Simulation summary

compound & system & method & remark & minimum E$_{seg}$ with respect to an equivalent bulk NiAl site (negative if bound) [eV] \\
\hline
Zn substituting for Ni at the Σ3 (112)[1-10] symmetric tilt grain boundary in CsCl-type NiAl & 1.24 solute atoms per nm² & DFT (r2SCAN) & not checked against measurements & -0.34 \\